Computed values

K2Tl3I7 (space group P2/m)
functional: r²SCAN+rVV10
ρ: 4.94 g cm⁻³
E_hull (compound itself excluded from the hull): 26 meV atom⁻¹
cohesive energy: 2.50 eV atom⁻¹

Pt2Be (space group I4/mmm)
functional: DFT-r2SCAN
ρ: 17.44 g cm⁻³
E_hull (compound itself excluded from the hull): -11 meV atom⁻¹
cohesive energy: 5.64 eV atom⁻¹
DOS at EF: 0.33 per eV per atom

Ti7Fe9Si2 (space group R-3m)
functional: DFT-r2SCAN
ρ: 6.22 g cm⁻³
E_hull (compound itself excluded from the hull): 45 meV atom⁻¹
cohesive energy: 5.03 eV atom⁻¹
DOS at EF: 0.51 per eV per atom

B-type thulium oxide
functional: DFT-r2SCAN
ρ: 9.90 g cm⁻³
E_hull (compound itself excluded from the hull): 39 meV atom⁻¹
experiment: Tm2O3 (Ia-3): density = 8.9 g/cm³